Calculated properties

Task: estimate the PBE result for orthorhombic Co2CuGe2 (Pmma) (remark: doubtful: the result may have an error that comes from the set-up or the analysis).
Answer: average distance between Co and its 10 nearest neighbours 2.489 Å

Q: What does PBE give for CuCoNiGe2 (Pm) (2 + 2 superlattice) (remark: doubtful: the result may have an error that comes from the set-up or the analysis)?
A: The average distance between Co and its 10 nearest neighbours is 2.495 Å and the average distance between Ni and its 10 nearest neighbours is 2.501 Å.